First-principles data

Crystal & Symmetry & System & Functional & Remark & Result & observed \\
\hline
AlCo₄Ge₃ & R3, no. 146 & (011̄2)-oriented surface & r2SCAN & - & specific surface energy 1.56 J m-2 & - \\
K3NaGe4O6 & R3 & - & r2SCAN & - & magnetization M 0.00 μ_B/atom & - \\
CdTe & Pa3̄, no. 205 & - & r2SCAN+rVV10 & - & density 6.34 g/cc; decomposition energy ΔE_d (compound minus competing phases) 58 meV/atom; energy of cohesion 2.36 eV per atom & CdTe (F-43m): cohesive energy = 96 kcal/mol (four-coordinate structure); CdTe (cubic, F-43m): density = 5.86 g/cm³ \\
Ac₂As₄Cd & P2₁, no. 4 & - & r2SCAN & - & magnetization M 0.00 μ_B/atom & - \\
Cu₂Ge₂LaN₂Sr & P4mm, no. 99 & - & r2SCAN & - & magnetization M 0.00 μ_B/atom & - \\
GeSe₄Sn₃ & Pmc2₁, no. 26 & nonmagnetic calculation & r2SCAN+rVV10 & - & formation energy per atom -0.41 eV per atom & - \\
Rb2PbBr4 & Pbca & - & r2SCAN & - & ion-clamped dielectric constant (r²SCAN) 3.27 & - \\
CsIn4Sb5 & Pm & - & r2SCAN+rVV10 & - & bulk elastic modulus 31 GPa & - \\
Cu₃N₃Pt₆Ti₇ & Pm3̄m, no. 221 & (100)-oriented surface & r2SCAN & - & specific surface energy 1.90 J m-2 & - \\
Cu₂GaInSe₂Te₂ & C2, no. 5 & - & HSE06 & - & calculated lowest direct bandgap 0.98 eV; calculated band gap with SOC 0.81 eV & - \\
FNbO₃Sn & Pna2₁, no. 33 & (100)-oriented surface & r2SCAN & - & specific surface energy 0.48 J m-2 & - \\
B₃₆ErV₁₇ & P6/mmm, no. 191 & - & r2SCAN & 4f moments left out & magnetization M 0.00 μ_B/atom & - \\
COZr₂ & I4₁/amd, no. 141 & (101)-oriented surface & r2SCAN & - & specific surface energy 1.75 J m-2 & - \\
Mo2Zn3Ga & P4132 & - & r2SCAN & - & average volume per atom 13.8 Å3/atom & - \\
Pd5In2Ge & Pbam & - & r2SCAN & - & magnetization M 0.00 μ_B/atom & - \\
O₄PbZn₂ & P4₁22, no. 91 & - & r2SCAN+U & - & bulk elastic modulus 147 GPa & - \\
GeHf₂Si₃ & C2, no. 5 & - & r2SCAN & - & shear modulus G 104 GPa; Young's modulus (Y) 249 GPa & - \\
Bi₂Ni₂O₇ & Fd3̄m, no. 227 & - & r2SCAN & - & calculated E_g 0.00 eV & - \\
Hf₂O₇Tm₂ & Ama2, no. 40 & (110)-oriented surface, against: InP & HSE06, as a correction to r2SCAN & 4f levels left out & IP_HSE06 7.46 eV; EA (HSE06) 2.11 eV & - \\
BeIr₂Si & Fm3̄m, no. 225 & hydrogen interstitial & r2SCAN & - & H binding energy (one added atom) -1.84 eV; relaxation volume of one H interstitial 5.1 Å³; change in total cell magnetisation on addition of one hydrogen atom 0.36 μB & - \\
NSY₂ & R3̄m, no. 166 & - & r2SCAN & - & shear modulus G 84 GPa; Young's modulus (Y) 207 GPa & - \\
HfLa₂NiO₆ & P2₁/c, no. 14 & (100)-oriented surface & r2SCAN+U & - & specific surface energy 1.37 J m-2 & - \\
La2C2N & C2/m & - & r2SCAN+rVV10 & - & density 5.97 g/cc; decomposition energy ΔE_d (compound minus competing phases) 42 meV/atom; energy of cohesion 6.52 eV per atom; DOS at the Fermi level 0.31 per eV per atom & - \\
BiLiMg₇O₁₆Sn₃ & P1, no. 1 & (110)-oriented surface & r2SCAN & - & anion-site hydrogen adsorption energy ΔE_ads -2.43 eV & - \\
H₄HgRb₂ & P2₁/m, no. 11 & - & r2SCAN & - & density 3.84 g/cc; energy of cohesion 1.78 eV per atom & - \\
CSc₂ & P3̄m1, no. 164 & (011̄2)-oriented surface & PBEsol & - & E_vac − E_F 3.12 eV & - \\
L21 Co₂MnSn & - & (311)-oriented surface & r2SCAN & - & specific surface energy 1.72 J m-2 & - \\
Al₂Se₂Te & I4₁md, no. 109 & - & r2SCAN+rVV10 & - & formation energy per atom -0.85 eV per atom & - \\
Au₃Ba₁₀I₁₇ & P2₁/m, no. 11 & neutral iodine vacancy & r2SCAN+rVV10 & - & change in total supercell magnetisation on introducing a vacancy 1 μB & - \\
NaSc2Al7C7 & P-6m2 & - & r2SCAN & - & density 3.12 g/cc; decomposition energy ΔE_d (compound minus competing phases) 39 meV/atom; energy of cohesion 5.54 eV per atom & - \\
AlGaTe₂ & R3m, no. 160 & - & r2SCAN & - & formation energy per atom -0.47 eV per atom & - \\
CuLaO₂PY & P6₃mc, no. 186 & - & r2SCAN & - & bulk elastic modulus 121 GPa & - \\